First-principles data

Q: What does hybrid DFT (HSE06) give for Ba3Nb5O15 (P4/mbm)?
A: The calculated band gap is 0.00 eV.

Task: estimate the hybrid DFT (HSE06) result for orthorhombic SrAg2SiS4 (I222).
Answer: calculated band gap 1.72 eV
In experiments on SrAg2SiS4 (tetragonal, I-42m), the band gap is 2.08 eV.